Task: estimate the rev-vdW-DF2 result for Ru(s) formation from RuO4(g) and 4 HCHO(g) with 4 CO2(g) and 4 H2(g) as by-products (remark: this method missed its lab check, putting depositions too far uphill).
Answer: electronic reaction energy -7.82 eV, reaction free energy with each gas at 1 bar (200 °C) -9.61 eV, reaction free energy with each gas at 1 bar (300 °C) -9.90 eV and reaction free energy with each gas at 1 bar (400 °C) -10.20 eV

Q: What does RPBE//rev-vdW-DF2 give for the reaction SiI* + H* → HI* + Si* on Si-terminated hexagonal MoSi2(10-11) (remark: no saddle was found on the path)?
A: The energy of the proposed path's top above the separately adsorbed reactants is 1.61 eV.

Q: What does r2SCAN+rVV10 give for planar-constrained hexagonal h-GaN with 41.7% of the cations replaced by Sc (on a wurtzite-phase (0001) template at +1% epitaxial strain, single quasirandom Ga28Sc20N48 supercell) (remark: the same calculation in HSE06 missed its lab check)?
A: The computed band gap (counting any defect levels) is 2.1 eV.

Task: estimate the HSE06 on r2SCAN geometries result for an O atom (bonded to 1 In, 1 Ga and 1 Zn; 3.29 Å from the defect) at an O vacancy holding one H (charge -1; as H on metal; the missing O was bonded to 2 Ga and 1 Zn; nearest metals Ga at 1.8 Å, Ga at 1.9 Å, Zn at 2.4 Å, Zn at 3.1 Å and Zn at 3.3 Å) in amorphous InGaZnO4 of low density (5.24 g/cm³) (remark: such values missed their lab check; a learned potential made the glass; metals trap two of the electrons, and in HSE06 such forms are almost never as stable as charge +1).
Answer: quadrupole coupling C_Q of ¹⁷O 4.77 MHz

Q: What does ωB97M-V//ωB97X-D3(BJ) give for the electron-attachment-induced fragmentation of vapor-phase ScCl2Br into ScCl2⁻ and neutral Br (remark: not checked against measurements)?
A: The thermochemical threshold energy at 0 K is 2.77 eV.

Q: What does HSE06 give for a substitutional B atom paired with interstitial Fe (B_Si–Fe_i) in Si (charge +1, spin 2, about Cs symmetry, nucleus: Si with 4 Si at 2.36 to 2.42 Å and 1 Fe at 2.74 Å, 2.74 Å from the atom with the most spin)?
A: The net spin on the atom (in its Voronoi cell) is 0.045 electrons, the net s spin on the atom (in its PAW sphere) is 0.004 electrons, the net p spin on the atom (in its PAW sphere) is 0.020 electrons and the net d spin on the atom (in its PAW sphere) is 0.001 electrons.

Task: estimate the PBEsol ΔSCF on r2SCAN+rVV10 geometries result for a Ta atom (in Cl3Ta; bonded to 3 Cl, and to 2 O of the surface) of the adsorbed product of the step O-H* + O-TaCl4* → (O)2TaCl3* + HCl (earlier: TaCl5 binds at O-H and loses Cl as HCl) on a-SiO2 (4.1 OH/nm²) (areal coverage of 0.69 per square nanometer) (remark: not checked against measurements; one small patch, and a learned potential made the glass; the surface is metastable, as it has a lower form; the product may have lower forms; less sure for a transition metal in a compound).
Answer: core-level Ta 4f7/2 binding-energy shift (relative to Ta bonded to 5 Cl in gaseous TaCl5) -0.65 eV

Q: What does transition-state theory on rev-vdW-DF2//r2SCAN+rVV10 give for butylphosphonic acid adsorbed on TiN (100), bare (1.16 nm² surface unit cell) (remark: not checked against measurements; the adsorbed molecule has all but reacted)?
A: The Arrhenius activation energy of molecular desorption (250 °C) is 1.36 eV, the log10 of the rate constant of molecular desorption in s⁻¹ (150 °C) is 4.8, the log10 of the rate constant of molecular desorption in s⁻¹ (250 °C) is 7.9, the log10 of the rate constant of molecular desorption in s⁻¹ (350 °C) is 10.0 and the log10 of the rate constant of molecular desorption in s⁻¹ (450 °C) is 11.4.

Q: What does LC-ωPBE-D3(BJ)/SMD//B3LYP-D4 with no outer waters and a literature proton hydration energy give for the half-reaction [Fe(C3H2O4)(H2O)4]⁺(aq) + e⁻ → [Fe(C3H2O4)(H2O)4](aq) (ligand, in any protonation state: malonate) (remark: the same calculation in ωB97M-V/SMD missed its lab check; the method's mean absolute error on like measurements is 0.44 V)?
A: The standard reduction potential vs SHE is 1.04 V.

Q: What does ωB97M-V//ωB97X-D3(BJ) give for gaseous SbBr (name: antimony monobromide) (remark: not checked against measurements)?
A: The vertical ionization energy is 8.29 eV, the adiabatic ionization energy is 8.22 eV, the vertical electron affinity is 1.48 eV, the adiabatic electron affinity is 1.62 eV and the anion vertical detachment energy is 1.68 eV.

Task: estimate the scalar-relativistic r2SCAN result for the Li–Ir pair (neutral atoms, isolated) (for the lowest-energy unrestricted determinant found).
Answer: expectation value of S² (0.125 Å apart) 0.00, expectation value of S² (0.15 Å apart) 0.00, expectation value of S² (0.2 Å apart) 0.00, expectation value of S² (0.25 Å apart) 0.00, expectation value of S² (0.3 Å apart) 0.00 and expectation value of S² (0.35 Å apart) 0.00

Task: estimate the HSE06 (relaxed in HSE06) result for molecular N2 at an interstitial site in a-Ga2O3 (relative to N2 gas with EF at the conduction band minimum, for a void-adjacent site whose q = 0 configuration is molecular N2 with neither N metal-bound) (remark: a learned potential made the glass; not checked against measurements; without dispersion; one site in one model).
Answer: formation energy (charge 0) 1.51 eV

Q: What does r2SCAN+rVV10//rev-vdW-DF2 give for the reaction Ru(cymene)(chd)(g) → Ru(s) + 21/2 C(s) + 11/2 CH4(g) (chd: 1,3-cyclohexadiene, cymene: p-cymene) (remark: this method missed its lab check, putting depositions too far uphill)?
A: The electronic reaction energy is -5.69 eV, the reaction free energy with each gas at 1 bar (200 °C) is -8.79 eV, the reaction free energy with each gas at 1 bar (300 °C) is -9.35 eV and the reaction free energy with each gas at 1 bar (400 °C) is -9.90 eV.

Q: What does PBE0-D3(BJ)//ωB97X-D3(BJ) give for the gas-phase EI fragmentation pathway Mo(CO)4(OH2) + e⁻ → [Mo(CO)3(OH2)]⁺ + CO + 2e⁻ (remark: not checked against measurements)?
A: The thermochemical threshold energy at 0 K is 9.02 eV.

Q: What does a collision-limit estimate on ωB97M-V//PBE0-D3(BJ) give for the gas-phase reaction GaHF2 → GaF2 + H (remark: not checked against measurements)?
A: The log10 of an upper bound on the high-pressure rate constant in s⁻¹ (200 °C) is -20.3, the log10 of an upper bound on the high-pressure rate constant in s⁻¹ (300 °C) is -13.8 and the log10 of an upper bound on the high-pressure rate constant in s⁻¹ (400 °C) is -9.3.

Task: estimate the LDA result for zinc blende GaN with Hf on 6.25% of the cation sites and compensating vacancies on 2.08% of the cation sites (stress-free, one quasi-random Ga44Hf3N48 cell) (remark: not checked against measurements).
Answer: lattice constant a 4.485 Å

Task: estimate the r2SCAN+rVV10 result for TiCl4 adsorbed on a full inhibitor layer of butanethiol (bound by BuSH + OH* → C4H9S* + H2O; 2.7 per nm²) on a-TiO2 (4.1 OH/nm²) (1.46 nm² surface unit cell) (remark: not checked against measurements; one patch of a glass that a learned potential made).
Answer: molecular adsorption energy (negative if bound) -1.59 eV

Task: estimate the LAK with a full core hole on r2SCAN geometries result for an O atom (neighbours Zn at 1.83 Å (which has 3 O), In at 2.06 Å (5 O), In at 2.17 Å (6 O)) in amorphous In-Ga-Zn-O (In:Ga:Zn = 2:1:1) (quenched, defect-free, sample ID 1, 1 eV broadening applied, energy calibrant: measured ZnO peak) (remark: not checked against measurements; a learned potential made the glass).
Answer: peak cross-section of the O K-edge absorption (1st of 3 peaks) 1.10 Mb, peak cross-section of the O K-edge absorption (2nd of 3 peaks) 0.60 Mb and peak cross-section of the O K-edge absorption (3rd of 3 peaks) 0.57 Mb

Task: estimate the LC-ωPBE-D3(BJ)/SMD//B3LYP-D4 result for the wet-etch step in which aqueous F⁻ breaks the Si-Sn bond of the SiGeSn cluster model SiH2(OH)-SnH3 (3 extra explicit H2O, [etchant] = 1 M, direct route, no adduct) (remark: this method missed its lab check).
Answer: Gibbs energy of the reactant complex relative to the separated reactants (25 °C) 24.9 kJ/mol, Gibbs energy of the first transition state relative to the separated reactants (Si-F forms and Si-Sn breaks, 25 °C) 58.4 kJ/mol, Gibbs energy of the intermediate relative to the separated reactants (with the bond broken and a new group on the center, 25 °C) 16.5 kJ/mol, Gibbs energy of the second transition state relative to the separated reactants (H transfer, 25 °C) 35.0 kJ/mol and Gibbs energy of the product complex relative to the separated reactants (25 °C) -37.3 kJ/mol

Q: What does optB88-vdW//rev-vdW-DF2 give for an adlayer of cod on Ir(111) (1.03 nm² cell, cod: 1,5-cyclooctadiene) (remark: not checked against measurements)?
A: The mean adsorption energy per adsorbate (negative if bound) (1.0 per nm²) is -1.96 eV, the mean adsorption energy per adsorbate (negative if bound) (1.9 per nm²) is -1.84 eV, the mean adsorption energy per adsorbate (negative if bound) (2.9 per nm²) is -1.90 eV and the mean adsorption energy per adsorbate (negative if bound) (3.9 per nm²) is -1.54 eV.

Q: What does HSE06-D3(BJ)//r2SCAN+rVV10 give for the reaction OH* + Hacac → acac* + H2O (Hacac = acetylacetone (enol)) on (0001) surface of β-Si3N4 with 6.0 OH and 6.0 NH groups per square nanometre (1.50 nm² surface unit cell) (remark: not checked against measurements; the slab has a lower form)?
A: The reaction energy (from the separated reactants to the adsorbed products) is -0.27 eV, the reaction energy (from the separated reactants to the separated products) is 0.11 eV and the desorption energy of the gaseous product is 0.38 eV.

Q: What does r2SCAN+rVV10 give for a free-standing (011) film of 8 cation layers cut from polar orthorhombic (Pca21) Hf0.5Zr0.5O2 (polar axis c, Hf and Zr in alternate planes, with 1 × (O replaced by N on the positive face and H⁺ added on the negative face) per 37 Å² cell) (remark: not checked against measurements)?
A: The surface stress along the cell's 5.25 Å edge (positive if tensile) is -0.25 N/m, the surface stress perpendicular to the cell's 5.25 Å edge (positive if tensile) is 4.12 N/m and the magnitude of the shear surface stress along the cell's 5.25 Å edge is 0.23 N/m.

Q: What does ωB97M-V//ωB97X-D3(BJ) give for gaseous CoCl(CO)3 (name: tricarbonylchlorocobalt) (remark: not checked against measurements; the double hybrid and the other functionals disagree; a ground state's spin is unsure; spin-contaminated)?
A: The vertical electron affinity is 1.13 eV.

Task: estimate the PBE0-D3(BJ)/SMD//B3LYP-D4 result for the oxidative attack of aqueous HO2⁻ on the Ge–Si bond of the Ge(SiH3)(OH)2–SiH3 cluster model of SiGe (multistep oxidation pathway, [etchant] = 1 M, without additional explicit water) (remark: this method missed its lab check; the change with temperature is unreliable; with so few waters the separated reactants lie too high, so the etchant seems too reactive; ωB97M-V's barriers for Ge and SiGe are far above those from measured etch rates).
Answer: log10 of the Eyring rate per bond in s⁻¹ (80 °C, 1 mol/L of etchant) 7.9